Computed values

pyrochlore Y2Hf2O7 in Fd-3m by DFT-r2SCAN -> D_calc 7.51 g/cm^3, energy relative to competing phases 34 meV/atom, crystal binding energy relative to isolated atoms 7.55 eV atom⁻¹
TiWC₂ in P6₃/mmc by DFT-r2SCAN -> D_calc 10.50 g/cm^3, energy relative to competing phases 9 meV/atom, crystal binding energy relative to isolated atoms 7.57 eV atom⁻¹, DOS at E_F 0.09 per eV per atom
Y₃MgWRh₄ in I4mm by DFT-r2SCAN -> D_calc 8.76 g/cm^3, energy relative to competing phases 237 meV/atom, crystal binding energy relative to isolated atoms 5.34 eV atom⁻¹, DOS at E_F 0.52 per eV per atom
NaTh₂B₃N₆ in C2/c by DFT-PBEsol -> D_calc 6.97 g/cm^3
KNaFeAlO₄ in P4₁ by r²SCAN+U -> D_calc 3.05 g/cm^3
Ti7BeB8C2 in P-3m1 by DFT-r2SCAN -> D_calc 4.41 g/cm^3, energy relative to competing phases 51 meV/atom, crystal binding energy relative to isolated atoms 6.59 eV atom⁻¹, DOS at E_F 0.16 per eV per atom
TeO₃ in Cmcm by r²SCAN+rVV10 -> D_calc 5.51 g/cm^3, energy relative to competing phases 42 meV/atom, crystal binding energy relative to isolated atoms 3.73 eV atom⁻¹; vs expt.: TeO3 (α): density 5.07 g/cm³
Zr₂W₃Al in P6₃/mmc by DFT-r2SCAN -> D_calc 11.64 g/cm^3, energy relative to competing phases 66 meV/atom, crystal binding energy relative to isolated atoms 6.67 eV atom⁻¹, DOS at E_F 0.77 per eV per atom